With HSE06 on r2SCAN+rVV10 geometries, we obtain for an unsupported 8-cation-layer (101) slab cleaved from ferroelectric o-HfO2 (Pca21) (polar axis c, at +1.5% biaxial strain, bare) (remark: not checked against measurements; includes the effect of the field from its faces' net charge; it may have no barrier to the lower form; only metastable) an excess energy per surface area (mean of both faces, relative to the equally strained crystal) of 1.835 J/m² and an energy relative to the bulk monoclinic (P21/c) phase without strain of 624.8 meV per cation.